Formula	Case	Method	Remark	a<sub>iso</sub>(²⁷Al) [MHz]	²⁷Al dipolar hyperfine coupling b (A<sub>∥</sub> = a<sub>iso</sub> + 2b) [MHz]
wurtzite AlN	Hf–Hf complex (Hf<sub>Al</sub>–Hf<sub>Al</sub>), charge 0, spin 1, about Cs symmetry, nucleus: Al with 4 N at 1.88 to 1.91 Å, 3.04 Å from the atom with the most spin	HSE06 hybrid DFT	the ground state is unsure; the isotropic part lacks core polarization	2.45	2.23
sapphire (Al<sub>2</sub>O<sub>3</sub>)	O–Cl complex (O<sub>i</sub>–Cl<sub>O</sub>), charge 0, spin 1/2, about C1 symmetry, nucleus: Al with 7 O at 1.86 to 2.17 Å, 1.86 Å from the atom with the most spin	HSE06 hybrid DFT	this charge is never the stable one; the isotropic part lacks core polarization	-32.8	0.80